## GaN(0001), with OH on three in four of the top Ga atoms and H2O on the rest, after replacing 8.6 OH per nm² by Br, removal of one surface atom as GaBr3(g), 1.05 nm² cell
r2SCAN+rVV10 results
remark: not checked against measurements; a rebuilt layer, which a real surface needn't reach; an upper bound; the polar slab has an unscreened field; the starting surface has a lower form
removal energy (at the easiest site found, with any ligands taken from the surface): 3.41 eV

## rearranged OH-bearing amorphous Al2O3 slab with 3.6 Cl atoms per nm² in place of OH, removal of one surface atom as AlCl3(g), 1.11 nm² slab cell
rev-vdW-DF2//r2SCAN+rVV10 results
remark: not checked against measurements; a rebuilt layer, which a real surface needn't reach; an upper bound; one patch of a glass that a learned potential made
removal energy (at the easiest site found, with any ligands taken from the surface): 5.68 eV

## rearranged form of hydroxylated hexagonal La2O3(0001), with OH, after adsorbing 3.3 HCl per nm², removal of one surface atom as H2O(g), 1.20 nm² cell
RPBE//r2SCAN+rVV10 results
remark: not checked against measurements; a rebuilt layer, which a real surface needn't reach; an upper bound
removal energy (at the easiest site found, with any ligands taken from the surface): 1.79 eV

## HCl-adsorbed a-InGaZnO4 (12.0 HCl/nm², initially bare surface), removal of one surface atom as GaCl3(g), 1.16 nm² slab cell
RPBE//r2SCAN+rVV10 results
remark: not checked against measurements; a rebuilt layer, which a real surface needn't reach; an upper bound; one patch of a glass that a learned potential made
removal energy (at the easiest site found, with any ligands taken from the surface): 1.18 eV

## initially bare rutile SnO2(110) surface at HF coverage of 4.7 nm⁻², removal of one surface atom as H2O(g), 1.29 nm² slab cell
rev-vdW-DF2//r2SCAN+rVV10 results
remark: not checked against measurements; an upper bound; sensitive to the slab's thickness
removal energy (at the easiest site found, with any ligands taken from the surface): 3.04 eV

## fluorinated m-ZrO2(001) (7.5 bridging F nm⁻²) after exchange of 3.7 O nm⁻² for 2 F apiece, removal of one surface atom as ZrF4(g), 1.07 nm² slab cell
r2SCAN+rVV10 results
remark: not checked against measurements; an upper bound
removal energy (at the easiest site found, with any ligands taken from the surface): 4.46 eV

## O-covered Ta(110) at a coverage of 19.6 O atoms/nm², starting from the clean surface, removal of one surface atom as Ta(g), 0.92 nm² slab cell
RPBE//r2SCAN+rVV10 results
remark: not checked against measurements; a rebuilt layer, which a real surface needn't reach; an upper bound
removal energy (at the easiest site found, with any ligands taken from the surface): 7.26 eV

## Ge(110):H (1 ML H on the top Ge atoms) after adsorption of 1.5 O per nm², removal of one surface atom as GeO(g), 1.36 nm² slab cell
rev-vdW-DF2//r2SCAN+rVV10 results
remark: not checked against measurements; an upper bound
removal energy (at the easiest site found, with any ligands taken from the surface): 3.04 eV

## O-covered Ag(111) at a coverage of 10.4 O atoms/nm², starting from the clean surface, removal of one surface atom as Ag(g), 0.86 nm² slab cell
RPBE//r2SCAN+rVV10 results
remark: not checked against measurements; a rebuilt layer, which a real surface needn't reach; an upper bound
removal energy (at the easiest site found, with any ligands taken from the surface): 2.15 eV

## hydroxylated β-Ga2O3(010) (5.8 terminal and 5.8 bridging OH/nm²) after adsorption of 5.8 HF/nm², removal of one surface atom as GaF3(g), 1.37 nm² slab cell
r2SCAN+rVV10 results
remark: not checked against measurements; an upper bound; the starting surface has a lower form
removal energy (at the easiest site found, with any ligands taken from the surface): 5.02 eV

## α-quartz SiO2(0001) with 9.7 F per nm², after adsorbing 0.7 HF per nm², removal of one surface atom as SiF4(g), 1.44 nm² cell
rev-vdW-DF2//r2SCAN+rVV10 results
remark: not checked against measurements; a rebuilt layer, which a real surface needn't reach; an upper bound
removal energy (at the easiest site found, with any ligands taken from the surface): 1.52 eV

## initially clean Si(100)-p(2×2) with buckled dimers after adsorption of 13.5 F atoms per nm², removal of one surface atom as SiF2(g), 1.18 nm² slab cell
r2SCAN+rVV10 results
remark: not checked against measurements; a rebuilt layer, which a real surface needn't reach; an upper bound
removal energy (at the easiest site found, with any ligands taken from the surface): 2.26 eV

## surface formed by adsorbing HCl on bare Cu2O(111) at an areal density of 0.8 nm⁻², removal of one surface atom as CuCl(g), 1.24 nm² slab cell
rev-vdW-DF2//r2SCAN+rVV10 results
remark: not checked against measurements; a rebuilt layer, which a real surface needn't reach; an upper bound; its electronic state is in doubt
removal energy (at the easiest site found, with any ligands taken from the surface): 3.13 eV

## diamond(100)-(2×1), with one H on each dimer atom, after replacing 4.0 H per nm² by Br, removal of one surface atom as CBr4(g), 1.01 nm² slab cell
r2SCAN+rVV10 results
remark: not checked against measurements; an upper bound
removal energy (at the easiest site found, with any ligands taken from the surface): 12.44 eV

## initially bare 4H-SiC(11-20) slab + 29.8 O nm⁻², removal of one surface atom as Si(g), 1.07 nm² slab cell
RPBE//r2SCAN+rVV10 results
remark: not checked against measurements; a rebuilt layer, which a real surface needn't reach; an upper bound
removal energy (at the easiest site found, with any ligands taken from the surface): 11.08 eV

## initially bare Au(100), after adsorbing 8.9 F per nm², removal of one surface atom as AuF(g), 1.34 nm² cell
r2SCAN+rVV10 results
remark: not checked against measurements; a rebuilt layer, which a real surface needn't reach; an upper bound
removal energy (at the easiest site found, with any ligands taken from the surface): 3.32 eV

## initially bare Pd(111), after adsorbing 15.3 Br per nm², removal of one surface atom as PdBr2(g), 0.79 nm² cell
rev-vdW-DF2//r2SCAN+rVV10 results
remark: not checked against measurements; a rebuilt layer, which a real surface needn't reach; an upper bound; its electronic state is in doubt; r2SCAN+rVV10's magnetism here may be an artefact
removal energy (at the easiest site found, with any ligands taken from the surface): 2.93 eV

## I adsorbed on clean InP(110), coverage 2.7 nm⁻², removal of one surface atom as PI3(g), 1.47 nm² slab cell
r2SCAN+rVV10 results
remark: not checked against measurements; a rebuilt layer, which a real surface needn't reach; an upper bound
removal energy (at the easiest site found, with any ligands taken from the surface): 4.93 eV

## ZrN(100), initially unterminated, after 1.2 N/nm² were exchanged for 2 O each, removal of one surface atom as Zr(g), 0.84 nm² slab cell
RPBE//r2SCAN+rVV10 results
remark: not checked against measurements; an upper bound
removal energy (at the easiest site found, with any ligands taken from the surface): 7.57 eV

## initially bare anatase TiO2(001), after adsorbing 3.1 HBr per nm², removal of one surface atom as H2O(g), 1.28 nm² cell
HSE06//r2SCAN+rVV10 results
remark: not checked against measurements; a rebuilt layer, which a real surface needn't reach; an upper bound; the starting surface has a lower form
removal energy (at the easiest site found, with any ligands taken from the surface): 0.86 eV

## rearranged F-bearing amorphous HfO2 surface at an adsorbed HF coverage of 5.0 nm⁻², removal of one surface atom as H2O(g), 1.20 nm² slab cell
r2SCAN+rVV10 results
remark: not checked against measurements; a rebuilt layer, which a real surface needn't reach; an upper bound; one patch of a glass that a learned potential made
removal energy (at the easiest site found, with any ligands taken from the surface): 1.45 eV

## Cl adsorbed on clean In0.5Ga0.5As(110), coverage 2.7 nm⁻², removal of one surface atom as InCl3(g), 1.46 nm² slab cell
r2SCAN+rVV10 results
remark: not checked against measurements; a rebuilt layer, which a real surface needn't reach; an upper bound; the alloy is an ordered stand-in
removal energy (at the easiest site found, with any ligands taken from the surface): 3.26 eV

## initially bare W(110), after adsorbing 7.1 N per nm², removal of one surface atom as W(g), 0.85 nm² cell
rev-vdW-DF2//r2SCAN+rVV10 results
remark: not checked against measurements; an upper bound
removal energy (at the easiest site found, with any ligands taken from the surface): 8.63 eV

## F adsorbed on clean GaAs(110), coverage 13.3 nm⁻², removal of one surface atom as AsF3(g), 1.35 nm² slab cell
r2SCAN+rVV10 results
remark: not checked against measurements; a rebuilt layer, which a real surface needn't reach; an upper bound
removal energy (at the easiest site found, with any ligands taken from the surface): 4.04 eV

## initially bare Ru(10-10), after adsorbing 4.4 Br per nm², removal of one surface atom as RuBr3(g), 0.92 nm² cell
RPBE//r2SCAN+rVV10 results
remark: not checked against measurements; an upper bound; its electronic state is in doubt; r2SCAN+rVV10's magnetism here may be an artefact
removal energy (at the easiest site found, with any ligands taken from the surface): 7.35 eV

## initially clean monoclinic WO3(001) with 2.8 × 10¹⁴ O atoms per cm² replaced, each by 2 Br atoms, removal of one surface atom as WO2Br2(g), 1.08 nm² slab cell
HSE06//r2SCAN+rVV10 results
remark: not checked against measurements; an upper bound
removal energy (at the easiest site found, with any ligands taken from the surface): 2.04 eV

## β-Si3N4(0001) with 6.0 OH and 6.0 NH per nm², after adsorbing 5.3 HCl per nm², removal of one surface atom as SiCl4(g), 1.50 nm² cell
rev-vdW-DF2//r2SCAN+rVV10 results
remark: not checked against measurements; a rebuilt layer, which a real surface needn't reach; an upper bound; the starting surface has a lower form
removal energy (at the easiest site found, with any ligands taken from the surface): 4.38 eV

## initially bare Ir(111), after adsorbing 15.7 O per nm², removal of one surface atom as IrO2(g), 0.76 nm² cell
RPBE//r2SCAN+rVV10 results
remark: not checked against measurements; a rebuilt layer, which a real surface needn't reach; an upper bound
removal energy (at the easiest site found, with any ligands taken from the surface): 2.06 eV

## F-covered Rh(100) at a coverage of 20.9 F atoms/nm², starting from the clean surface, removal of one surface atom as RhF(g), 1.15 nm² slab cell
rev-vdW-DF2//r2SCAN+rVV10 results
remark: not checked against measurements; a rebuilt layer, which a real surface needn't reach; an upper bound; its electronic state is in doubt; r2SCAN+rVV10's magnetism here may be an artefact
removal energy (at the easiest site found, with any ligands taken from the surface): 5.27 eV

## AlN (0001) slab carrying 0.75 F per top Al plus 6.0 adsorbed HF per nm², removal of one surface atom as AlF3(g), 1.00 nm² slab cell
rev-vdW-DF2//r2SCAN+rVV10 results
remark: not checked against measurements; a rebuilt layer, which a real surface needn't reach; an upper bound; the polar slab has an unscreened field
removal energy (at the easiest site found, with any ligands taken from the surface): 2.57 eV

## initially bare TiN(100), after adsorbing 2.8 S per nm², removal of one surface atom as TiS(g), 0.71 nm² cell
rev-vdW-DF2//r2SCAN+rVV10 results
remark: not checked against measurements; a rebuilt layer, which a real surface needn't reach; an upper bound
removal energy (at the easiest site found, with any ligands taken from the surface): 7.27 eV

## O-covered Nb(110) at a coverage of 3.3 O atoms/nm², starting from the clean surface, removal of one surface atom as NbO2(g), 0.92 nm² slab cell
rev-vdW-DF2//r2SCAN+rVV10 results
remark: not checked against measurements; an upper bound
removal energy (at the easiest site found, with any ligands taken from the surface): 9.09 eV